Computed values

1. H-decorated As vacancy near the interface of In0.5Ga0.5As grown pseudomorphically on InP(001), 0.8 Å into the In0.5Ga0.5As from interface 1: HSE06 hybrid DFT (remark: one site in one model; this method missed its lab check) isotropic 115In hyperfine parameter at the most spin-polarized atom in charge state +1 840.0 MHz